{"compound": "Ba₇SrPt₈Te₈O₄₈", "space_group": "P312", "method": "r2SCANh", "volume [Å3/atom]": 15}
{"compound": "Pd₇Au₅", "space_group": "C2/m", "method": "OFR2", "E_f [eV/atom]": 0.0}
{"compound": "Fe₆AlGe (1 0 2) surface", "space_group": "P4/mmm", "method": "r2SCAN", "specific surface energy [J m-2]": 2.1}
{"compound": "ordered Ta₀.₅Nb₀.₅Te₂", "space_group": "P1", "method": "r2SCAN+rVV10", "density [g/cc]": 8.15, "energy above the convex hull of competing phases [meV atom⁻¹]": 8, "atomization energy per atom [eV/atom]": 4.67, "DOS at the Fermi level [per eV per atom]": 0.36}